* Cs1 Cu2 H3 O10 S2 (C2/m, No. 12): SevenNet-0 (machine-learned potential) Hill-averaged shear modulus G_H 12.38 GPa, aggregate Young's modulus Y (VRH) 30.83 GPa, ν_VRH 0.245, longitudinal sound velocity v_l (polycrystalline) 3.332 km/s, shear sound speed (polycrystalline) 1.937 km/s, Debye temperature from elastic constants 267.9 K
* Mg3 Nb2 S8 (C2/m, No. 12): SevenNet-l3i5 (machine-learned potential) Hill-averaged shear modulus G_H 18.56 GPa, aggregate Young's modulus Y (VRH) 49.65 GPa, ν_VRH 0.338, longitudinal sound velocity v_l (polycrystalline) 5.115 km/s, shear sound speed (polycrystalline) 2.532 km/s, Debye temperature from elastic constants 298.7 K